Simulation summary

According to r2SCAN+rVV10, the reaction AsH3(g) + Cl* → AsH2* + HCl(g) (exchange with a surface group; the molecule's H atom bonds to the surface group's Cl atom, and the rest of the molecule stays on the surface) at a surface Ga atom on otherwise clean GaP(001)-2×4 with mixed dimers (a neighbouring P is H-terminated, 2.36 nm² supercell) (remark: not checked against measurements) has a ΔE_rxn (separated reactants → separated products) of 0.56 eV, a reaction energy from isolated reactants to adsorbed products (before desorption) of 0.22 eV and an energy change on desorption of the product molecule (adsorbed → gas) of 0.34 eV. At the optB88-vdW//rev-vdW-DF2 level, *CH3CH2OH → *CH2CH2OH + *H on CH2CHCH2*-precovered Ru(0001), 2.9 CH2CHCH2* nm⁻² (surface cell area 1.02 nm²) (remark: not checked against measurements) shows a surface reaction energy ΔE, each adsorbate in its own cell of -0.02 eV. According to rev-vdW-DF2//r2SCAN+rVV10, the etch step (*Ge)(*Si)(*SiCl)GeCl + H(g) → (*Ge)(*Si)GeHCl + *SiCl• (H• breaking the Ge-Si dimer bond, from the Ge side) on Cl/Si0.5Ge0.5(100)-(2×1) at a coverage of one Cl on each dimer atom (at a site with one Ge that starts bonded to Cl at 2.16, Si at 2.41, Si at 2.47 and Ge at 2.44 Å, whose 2.47 Å bond breaks, 1.22 nm² cell) (remark: not checked against measurements; one random arrangement of the alloy) has an E_rxn (product minus isolated reactants) of -1.31 eV. At the rev-vdW-DF2 level, the reaction Al(CH3)3* + PtF6* → Al(CH3)3F* + PtF5* on Pt(111) (remark: this method puts whole depositions too far uphill; a bond is so stretched that an adsorbate may be little more than its pieces) shows a surface reaction energy ΔE, each adsorbate in its own cell of -1.95 eV. At the r2SCAN+rVV10//rev-vdW-DF2 level, Zr(CH3CH(CH2)CH3)Br3* → ZrBr3* + CH3CH(CH2)CH3* on the Al-terminated D0_23-ZrAl3(110) surface (remark: this method puts whole depositions too far uphill) shows a surface reaction energy ΔE, each adsorbate in its own cell of 0.43 eV. At the r2SCAN+rVV10//rev-vdW-DF2 level, the reaction Ni(dmap)2* + H* → Ni(dmap)* + Hdmap* on Ni/Si-terminated NiSi(010) (axes b < a < c) (Hdmap: 1-dimethylamino-2-propanol, dmap: 1-dimethylamino-2-propoxide) (remark: this method puts whole depositions too far uphill) shows a surface reaction energy ΔE, each adsorbate in its own cell of -0.94 eV. At the r2SCAN on r2SCAN+rVV10 geometries level, the reaction Zr-O + HBr → Zr-Br + H-O of one molecule with one Zr-O bond in amorphous ZrO2 (at one 2.18 Å bond picked as typical, with the attacked Zr bonded to 7 O, and the leaving O to 3 Zr at angles of 102° and 103° to the bond) (remark: the same calculation in r2SCAN+rVV10 missed its lab check on reaction energies; a learned potential made the glass; other bonds change too; the search is unsure in glasses with a metal; the attacked bond doesn't fully break) shows a reaction energy relative to the gas-phase molecule and the pristine glass (negative = exothermic) of 2.08 eV. According to RPBE//rev-vdW-DF2, the reaction HfHCp(NH)* → HfH(Cp)* + NH* on Hf/N-terminated HfN(100) (remark: this method puts whole depositions too far uphill) has a surface reaction energy ΔE, each adsorbate in its own cell of 1.77 eV. At the RPBE//rev-vdW-DF2 level, scission of surface-bound Al(CH3)2 into surface-bound Al(CH3) and CH3 on Rh(100) (remark: this method puts whole depositions too far uphill) shows a surface reaction energy ΔE, each adsorbate in its own cell of -0.80 eV. At the rev-vdW-DF2//r2SCAN+rVV10 level, the reaction Sb (adatom) + Si (top layer) → Sb (top layer) + Si (adatom) (an adatom's exchange into the top layer) on clean Si(001)-2×1 at an in-plane strain of +3.0% (2.51 nm² surface cell) (remark: not checked against measurements; a bare dimer is flat rather than buckled in some state; a structure isn't fully relaxed; its electronic state is in doubt; on this stretched face a flat dimer may be lower) shows an E_rxn of 0.23 eV. At the HSE06-D3(BJ)//r2SCAN+rVV10 level, the etch step *Ga + *AsH2 + HBr(g) → *Ga-Br + AsH3(g) (HBr turning AsH2 into AsH3, with its Br going to Ga; once the site has reacted with 2 HBr) on bare In0.5Ga0.5As(110) slab (1.46 nm² surface cell) (remark: not checked against measurements; the alloy is an ordered stand-in) shows a ΔE (separated reactants → separated products) of 0.19 eV and a reaction energy from separated reactants to adsorbed products of -0.04 eV. At the rev-vdW-DF2//r2SCAN+rVV10 level, the ligand transfer F* + AlCl(CH3)2 → Cl* + AlF(CH3)2, which hands Cl to a top Al atom (originally bonded to 5 F; already with 1 Cl in place of as many F) on five-coordinate site of α-AlF3(01-12) (1.92 nm² surface cell) (remark: not checked against measurements; other bonds change too; the ligand ends on another atom) shows a ΔE_rxn (separated reactants → separated products) of 0.25 eV.